## Mg₂S₂TeZn in P3m1, trigonal
hybrid DFT (HSE06) results
remark: doubtful: it includes the strain energy of another functional's geometry
E_f: -1.01 eV/atom

## H₆IrY in R-3m, rhombohedral
RPA@r2SCAN results
E_f: -0.43 eV/atom

## BiMgZr in P4/nmm, tetragonal
DFT (LDA) results
remark: doubtful: it includes the strain energy of another functional's geometry
E_f: -0.43 eV/atom

## Ac₂BiLi₄Na₂Sb₃ in Cm, monoclinic
DFT (PBEsol) results
E_f: -0.81 eV/atom

## C₅Si₃TaZr in Cm, monoclinic
SevenNet-l3i5 (machine-learned potential) results
E_f: -0.08 eV/atom

## BiHf₄Ni₄Sb₃ in P2₁/m, monoclinic
r2SCAN+D3(BJ) results
E_f: -0.43 eV/atom

## GaS₂Sc₄Se in P2/m, monoclinic
r2SCAN+rVV10 results
E_f: -1.74 eV/atom

## Cl₆MnTi in R-3, rhombohedral
DFT (PBEsol) results
E_f: -1.36 eV/atom

## Fe₂O₄Ti in Fd-3m, cubic
DFT (r2SCAN) results
E_f: -2.19 eV/atom
expt.: formation enthalpy = -356 kcal/mol, or -2.21 eV/atom (spinel, 298 K)

## BaPb₃Rh in I4mm, tetragonal
hybrid DFT (HSE06) results
E_f: -0.50 eV/atom

## F₆K₂Pd in Fm-3m, cubic
hybrid DFT (HSE06) results
E_f: -2.19 eV/atom
expt.: F6K2Pd (phase not stated): formation enthalpy = -2040 kJ/mol (298 K)

## AlAs₂Ga₂P in P3m1, trigonal
PBEsol+D3 results
remark: doubtful: it includes the strain energy of another functional's geometry
E_f: -0.38 eV/atom

## Hf₂IrO₈Ti in C2/m, monoclinic
vdW-DF2 results
remark: doubtful: it includes the strain energy of another functional's geometry
E_f: -2.97 eV/atom

## Li₆O₆Te in R-3, rhombohedral
hybrid DFT (HSE06) results
E_f: -1.91 eV/atom

## ZrNi2In5 in I4/mmm
RPA@r2SCAN results
remark: doubtful: it includes the strain energy of another functional's geometry
E_f: -0.23 eV/atom

## CdHg₂Mg₂Te₅ in C222₁, orthorhombic
optB88-vdW results
remark: doubtful: it includes the strain energy of another functional's geometry
E_f: -0.48 eV/atom

## Al₅CoRh₂W₂ in P1, triclinic, P1 order
PET-OMat-S (machine-learned potential) results
E_f: -0.45 eV/atom

## In4AlN4Sb in R3m
DFT (LDA) results
remark: doubtful: it includes the strain energy of another functional's geometry
E_f: -0.42 eV/atom

## Cr₁₃Sn₃ in Pm-3m, cubic
DFT (PBEsol) results
remark: doubtful
E_f: 0.21 eV/atom

## AlCo₃Ti₂ in P4/mmm, tetragonal
TM results
remark: doubtful: it includes the strain energy of another functional's geometry
E_f: -0.50 eV/atom

## Cs2Rb2KCuSb2 in R-3m
MACE-MPA-0 (machine-learned potential) results
E_f: -0.32 eV/atom

## Zr2TiCo2Si3 in Cmc21
hybrid DFT (HSE06) results
E_f: -0.74 eV/atom

## TaPt2Se3Te3 in P3m1
rev-vdW-DF2 results
E_f: -0.37 eV/atom

## CuInNi₄ in F-43m, cubic
DFT (PBEsol) results
E_f: 0.02 eV/atom

## C₃Ge₇Si₂ in P3m1, trigonal
WC results
remark: doubtful: it includes the strain energy of another functional's geometry
E_f: 0.49 eV/atom

## HgPb₃S₂Se₂ in R3m, rhombohedral
DFT (r2SCAN) results
E_f: -0.39 eV/atom

## VSnPtS6 in P3m1
PET-OMat-S (machine-learned potential) results
remark: doubtful: it includes the strain energy of another functional's geometry
E_f: -0.47 eV/atom

## Ca2PbCl6 in P-31m, P-31m order with 33% unlike pairs
r2SCAN+D3(BJ) results
E_f: -2.29 eV/atom

## AlGaS₂Te in P4₃, tetragonal
PET-MAD-S 1.6 (machine-learned potential) results
E_f: -0.90 eV/atom

## Cu₂SiSrTe₄ in I222, orthorhombic
DFT (LDA) results
E_f: -0.36 eV/atom

## Sn3S in P6322
mBEEF results
E_f: 0.15 eV/atom

## Co₂Fe₄MnPd in I4/mmm, tetragonal
hybrid DFT (HSE06) results
E_f: -0.18 eV/atom